compound  system  functional  remark  result
α-cristobalite SiO2(101) with 4.9 single silanols per nm²  reaction O-SiMe(OMe)2* + H2O → O-SiMe(OH)(OMe)* + MeOH (co-reactant's ligand exchange; following O-H* + SiMe(OMe)3 → O-SiMe(OMe)2* + MeOH; the grafted Si is bonded to one O of the surface), 1.63 nm² cell  rev-vdW-DF2//r²SCAN+rVV10  r2SCAN+rVV10 missed its lab check on barriers; a higher saddle may lie on the way  activation energy from the adsorbed state 1.16 eV; energy of the activated complex with the isolated reactants taken as zero 0.47 eV; reverse activation energy relative to the adsorbed products 1.17 eV
Cl-terminated Ge(001)-(2×1)  reaction SiH2Cl2(g) + Cl* → H* + SiHCl3(g) (exchange with a surface group; the two bonds swap partners) at a surface Ge atom, surface cell area 2.56 nm²  rev-vdW-DF2//r²SCAN+rVV10  not checked against measurements  activation energy from the adsorbed state 1.25 eV; ΔE‡ measured from the infinitely separated reactants 1.03 eV; reverse activation energy from the adsorbed products 1.35 eV; energetic span of the reaction path, desorption included (largest rise from any state to a later one) 1.25 eV
(111) surface of silicon with every outermost atom terminated by a single hydrogen atom  etch step (*Si)3Si(OCH3) + H2O(g) → (*Si)2Si(OCH3)(OH) + *SiH (H2O breaking the Si-Si back bond), 1.15 nm² supercell  RPBE//r²SCAN+rVV10  r2SCAN+rVV10 missed its lab check on barriers  activation energy from the adsorbed state 2.15 eV; transition-state energy minus the sum of the isolated reactant energies 2.12 eV; backward activation energy E_a,b 1.58 eV
amorphous Si3N4 with NH2 and NH surface densities of 4.3 and 4.3 nm⁻²  etch step (*N)2(*NH)SiF + HF(g) + HF(g) → (*N)(*NH)SiF2 + *NH + HF(g) (HF breaking the Si-N back bond (to *N), with a second HF as the proton's relay), at the silicon atom that originally has one 1.61 Å Si-F bond and 1.70, 1.78 and 1.82 Å Si-N bonds, losing the 1.78 Å bond, 1.16 nm² per cell  HSE06-D3(BJ)//r²SCAN+rVV10  r2SCAN+rVV10 missed its lab check on barriers; a higher saddle may lie on the way; a proton is already shared or passed in the adsorbed state; its edge-sharing tetrahedra may be unusually reactive; one patch of a glass that a learned potential made; one site of one small amorphous model; the surface is metastable, as it has a lower form  activation energy from the adsorbed state 1.68 eV
pristine α-Al2O3(1-102)  etch step CH2F2(g) → CH2F (on 1 Al and 1 O) + F (on 1 Al) (CH2F2 breaking its C-F bond), 1.22 nm² supercell  HSE06-D3(BJ)//r²SCAN+rVV10  not checked against measurements  activation energy from the adsorbed state 1.61 eV; transition-state energy minus the sum of the isolated reactant energies 0.82 eV; backward activation energy E_a,b 2.68 eV